Computed values

Task: estimate the dielectric-dependent PBE0 result for NbTbO4 deposited on GaN (remark: a learned potential made the glass; 4f levels left out).
Answer: computed E_g (insulator) 5.404 eV

Task: estimate the r2SCAN+rVV10 with HSE06 band edges result for the AlInP2(100) [P-4m2] [zincblende (110)]/BaTiO3(010) [Amm2] interface.
Answer: barrier height for holes going from AlInP2 to BaTiO3 3.35 eV and barrier height for electrons going from BaTiO3 to AlInP2 2.03 eV

Task: estimate the r2SCAN+rVV10 result for a film of TiAl(101) on ZrO2(101) (tetragonal zirconia type) (remark: this method failed a lab check: a work of adhesion's change between two substrates).
Answer: ideal work of separation (W_sep) 1.68 J/m², metal–substrate work of adhesion W_a (not exceeding 2σ_metal) 1.68 J/m² and equilibrium contact angle 100 degrees

Q: What does r2SCAN+rVV10 give for a film of TbTe(100) [Fm-3m] on CuTe(001) [Pmmn]?
A: The separation work is 1.01 J/m², the shortest nearest-neighbour distance across the interface is 3.06 Å and the contact potential difference is -1.37 eV.